According to ωB97M-V//r2SCAN+rVV10, the reaction HfCl4* → Hf vacancy + HfCl4(g) at a top Hf atom (originally bonded to 6 F) on amorphous HfF4 (1.39 nm² cell) (remark: not checked against measurements; a state may be metastable; one site of one small amorphous model) has a desorption energy of the etch product of 2.20 eV.

According to rev-vdW-DF2//r2SCAN+rVV10, the reaction Al(py)2* + 3 F* → AlF3(py)2(g) (py = pyridine) at the added Al atom (originally bonded to 5 F) on α-AlF3(01-12) with a single AlF3 ad-unit (1.92 nm² surface cell) (remark: not checked against measurements; a state may be metastable; crowded by its periodic images) has a desorption energy of the etch product of 3.21 eV.

According to HSE06-D3(BJ)//r2SCAN+rVV10, the reaction Zr(CH3)* + 3 F* → ZrF3(CH3)(g) at the added Zr atom (originally bonded to 6 F) on β-ZrF4(100) + 1 ZrF4 unit (1.54 nm² surface cell) (remark: not checked against measurements) has a desorption energy of the etch product of 1.65 eV.

According to RPBE//r2SCAN+rVV10, the reaction Hf(C2H5)* + 3 F* → Hf vacancy + HfF3(C2H5)(g) at a top Hf atom (originally bonded to 5 F and 1 O) on amorphous HfO2 with 6.7 F per nm² (1.19 nm² cell) (remark: not checked against measurements; one patch of a glass that a learned potential made; the surface is metastable, as it has a lower form) has a desorption energy of the etch product of 1.36 eV.

According to rev-vdW-DF2//r2SCAN+rVV10, the reaction AlCl3* → Al vacancy + AlCl3(g) at a top Al atom (originally bonded to 3 F and 3 O) on fluorinated α-Al2O3(0001), with 10.2 F per nm² (in a rebuilt form of the surface, 1.37 nm² cell) (remark: not checked against measurements; a state may be metastable; the starting site has a lower form; the surface has many rebuilt forms, and lower ones may exist) has a desorption energy of the etch product of 3.80 eV.

According to r2SCAN+rVV10, the reaction Hf* + 4 F* → Hf vacancy + HfF4(g) at a top Hf atom (originally bonded to already come out onto the surface, 6.3 Å from its site, and has 6 F) on fluorinated monoclinic HfO2(-111), with 18.3 F per nm² (in a rebuilt form of the surface, 1.31 nm² cell) (remark: not checked against measurements; the surface has many rebuilt forms, and lower ones may exist; the surface is metastable, as it has a lower form) has a desorption energy of the etch product of 2.85 eV.

According to RPBE//r2SCAN+rVV10, the reaction ZnCl2(N2H4)* + 2 H* (on O) → Zn vacancy holding 2 H + ZnCl2(N2H4)(g) at a top Zn atom (originally bonded to 3 O) on bare wurtzite ZnO(10-10) (1.34 nm² cell) (remark: not checked against measurements; a state may be metastable) has a desorption energy of the etch product of 1.69 eV.

According to RPBE//r2SCAN+rVV10, the reaction Ga(acac)* + 2 F* → Ga vacancy + GaF2(acac)(g) at a top Ga atom (originally bonded to 3 F and 2 O) on (010) surface of fluorinated β-Ga2O3, 11.6 F atoms/nm² (1.37 nm² surface cell) (remark: not checked against measurements; the surface is metastable, as it has a lower form) has a desorption energy of the etch product of 1.58 eV.